{"formula": "LaZn", "sg": "Pm-3m", "case": "-1.5% biaxial strain in the (110) plane, other dimensions held", "xc": "PET-OMat-S (machine-learned potential)", "energy relative to the unstrained structure [meV atom⁻¹]": 4.030, "average of the two in-plane principal stresses (tension taken as positive) [GPa]": -1.707}
{"formula": "CuAu-ordered Ga0.5Al0.5As", "case": "[001] axis strained by -3.6%, remaining dimensions unchanged", "xc": "SevenNet-l3i5 (machine-learned potential)", "energy relative to the unstrained structure [meV atom⁻¹]": 8.483, "axial stress under uniaxial loading (tensile positive) [GPa]": -3.176}
{"formula": "cubic GaSb", "case": "(110) plane strained biaxially by +1.5%", "xc": "PET-OMAD-S (machine-learned potential)", "energy relative to the unstrained structure [meV atom⁻¹]": 3.808, "average of the two in-plane principal stresses (tension taken as positive) [GPa]": 1.418}
{"formula": "zinc-blende AlP", "sg": "F-43m", "case": "(001) plane strained biaxially by -3%", "xc": "DFT-PBE", "energy relative to the unstrained structure [meV atom⁻¹]": 15.82, "average of the two in-plane principal stresses (tension taken as positive) [GPa]": -4.177}
{"formula": "zinc-blende CdTe", "case": "[110] axis strained by +2.4%, remaining dimensions unchanged", "xc": "DFT-PBEsol", "energy relative to the unstrained structure [meV atom⁻¹]": 3.526, "axial stress under uniaxial loading (tensile positive) [GPa]": 1.473}
{"formula": "MgO", "sg": "Fm-3m", "case": "(110) plane strained biaxially by -1%", "xc": "PBE+D3", "remark": "doubtful", "energy relative to the unstrained structure [meV atom⁻¹]": 2.240, "average of the two in-plane principal stresses (tension taken as positive) [GPa]": -3.916}
{"formula": "PtCu3", "sg": "Pm-3m", "case": "-1.2% uniaxial strain along [001]", "xc": "MEAM (force field)", "energy relative to the unstrained structure [meV atom⁻¹]": 0.440, "axial stress under uniaxial loading (tensile positive) [GPa]": -0.904}
{"formula": "3C-SiC", "sg": "F-43m", "case": "-1.6% uniaxial strain along [110]", "xc": "GFN1-xTB (tight binding)", "energy relative to the unstrained structure [meV atom⁻¹]": 3.226, "axial stress under uniaxial loading (tensile positive) [GPa]": -5.766}
{"formula": "MgZn2O3", "sg": "P3m1", "case": "[0001] axis strained by +1.5%, remaining dimensions unchanged", "xc": "rigid-ion Morse (force field)", "energy relative to the unstrained structure [meV atom⁻¹]": 1.861, "axial stress under uniaxial loading (tensile positive) [GPa]": 3.381}
{"formula": "BaCu2S2", "sg": "I4/mmm", "case": "(001) plane strained biaxially by +1%", "xc": "DFT-PBEsol", "energy relative to the unstrained structure [meV atom⁻¹]": 1.380, "average of the two in-plane principal stresses (tension taken as positive) [GPa]": 1.278}
{"formula": "GaBP2", "sg": "P-4m2", "case": "(001) plane strained biaxially by -1%", "xc": "rSCAN", "energy relative to the unstrained structure [meV atom⁻¹]": 2.387, "average of the two in-plane principal stresses (tension taken as positive) [GPa]": -2.401}
{"formula": "BeTe", "sg": "F-43m", "case": "(001) plane strained biaxially by +0.8%", "xc": "LAK", "energy relative to the unstrained structure [meV atom⁻¹]": 1.038, "average of the two in-plane principal stresses (tension taken as positive) [GPa]": 0.878}
{"formula": "w-AlN", "case": "ε_[1-100] = -1.5%, uniaxial", "xc": "PET-MAD-S 1.6 (machine-learned potential)", "energy relative to the unstrained structure [meV atom⁻¹]": 2.333, "axial stress under uniaxial loading (tensile positive) [GPa]": -4.872}
{"formula": "LiBSiO4", "sg": "I-4", "case": "(001) plane strained biaxially by -0.8%", "xc": "PET-OMAD-S (machine-learned potential)", "energy relative to the unstrained structure [meV atom⁻¹]": 0.529, "average of the two in-plane principal stresses (tension taken as positive) [GPa]": -1.132}
{"formula": "diamond cubic Sn", "case": "(001) plane strained biaxially by +1.5%", "xc": "PET-OMAD-S (machine-learned potential)", "energy relative to the unstrained structure [meV atom⁻¹]": 2.617, "average of the two in-plane principal stresses (tension taken as positive) [GPa]": 0.775}
{"formula": "LiZnP", "sg": "F-43m", "case": "-1.5% uniaxial strain along [001]", "xc": "DFT (LDA)", "energy relative to the unstrained structure [meV atom⁻¹]": 1.303, "axial stress under uniaxial loading (tensile positive) [GPa]": -1.921}
{"formula": "normal spinel MgAl2O4", "case": "(001) plane strained biaxially by -4.5%", "xc": "rigid-ion Morse (force field)", "energy relative to the unstrained structure [meV atom⁻¹]": 28.41, "average of the two in-plane principal stresses (tension taken as positive) [GPa]": -11.53}
{"formula": "ordered Sn0.5Ge0.25Si0.25", "sg": "P-4m2", "case": "ε_[001] = +3%, uniaxial", "xc": "DFT (LDA)", "energy relative to the unstrained structure [meV atom⁻¹]": 5.808, "axial stress under uniaxial loading (tensile positive) [GPa]": 2.391}
{"formula": "body-centered cubic Mo", "case": "[111] axis strained by +3%, remaining dimensions unchanged", "xc": "spline MEAM (force field)", "energy relative to the unstrained structure [meV atom⁻¹]": 15.68, "axial stress under uniaxial loading (tensile positive) [GPa]": 10.41}
{"formula": "zinc-blende ZnS", "case": "(001) plane strained biaxially by +1.5%", "xc": "PET-OMat-S (machine-learned potential)", "energy relative to the unstrained structure [meV atom⁻¹]": 2.472, "average of the two in-plane principal stresses (tension taken as positive) [GPa]": 1.324}
{"formula": "rock-salt CaTe", "sg": "Fm-3m", "case": "(001) plane strained biaxially by -1%", "xc": "DFT (r2SCAN)", "energy relative to the unstrained structure [meV atom⁻¹]": 2.247, "average of the two in-plane principal stresses (tension taken as positive) [GPa]": -1.072}
{"formula": "BeHgS2", "sg": "R3m", "case": "ε_[0001] = +2.4%, uniaxial", "xc": "PET-OMat-S (machine-learned potential)", "energy relative to the unstrained structure [meV atom⁻¹]": 4.444, "axial stress under uniaxial loading (tensile positive) [GPa]": 2.988}
{"formula": "rock-salt HfC", "case": "ε_[001] = -3%, uniaxial", "xc": "PET-OMAD-S (machine-learned potential)", "energy relative to the unstrained structure [meV atom⁻¹]": 18.71, "axial stress under uniaxial loading (tensile positive) [GPa]": -17.30}
{"formula": "LaIrSi3", "sg": "I4mm", "case": "-1% biaxial strain in the (001) plane", "xc": "PET-OMat-S (machine-learned potential)", "energy relative to the unstrained structure [meV atom⁻¹]": 2.334, "average of the two in-plane principal stresses (tension taken as positive) [GPa]": -2.129}